Q: What does r2SCAN meta-GGA give for InGa7Se5S3 [P3m1] (-4.5% biaxial strain in the (0001) plane)?
A: The calculated lowest direct bandgap is 2.564 eV.

Q: What does DFT (PBEsol) give for Co1 Ti1 [Pm-3m] (-2% biaxial strain in the (110) plane)?
A: The magnetization M is 0.32 μB/atom.

Task: estimate the HSE06+D3 result for La4HF3Cl8 [Imm2] (at 1 GPa).
Answer: calculated lowest direct bandgap 5.561 eV

Q: What does DFT (PBEsol) give for C40 CrSi2 [P6222] (+1% uniaxial strain along [0001])?
A: The lowest optical phonon frequency at Γ (imaginary shown as negative) is 204.8 cm-1.

Q: What does WC give for NaFeAlH6 [P312] (-0.75% biaxial strain in the (0001) plane)?
A: The calculated band-gap energy is 1.04 eV.

Task: estimate the BLYP result for zinc-blende CoN (-2% biaxial strain in the (110) plane).
Answer: mean density of states in a window of roughly ±0.2 eV centred on E_F 0.764 states/eV per atom, mean Fermi velocity ⟨v_F⟩ 4.697 10⁵ m/s, strain energy 6.288 meV per atom and average in-plane normal stress (+ tensile, − compressive) -5.113 GPa

Task: estimate the PBEsol+DMFT result for In1 Ni2 Pd1 [P4/mmm] (-1% biaxial strain in the (001) plane).
Answer: largest local d moment surviving at long times in the paramagnet 0.313 μ_B, largest unscreened (instantaneous) d-shell local moment 1.008 μ_B and quasiparticle mass enhancement 2.210

Q: What does mTASK give for NaSr2Fe2N3 [C2/c]?
A: The magnetization M is 0.00 μB/atom.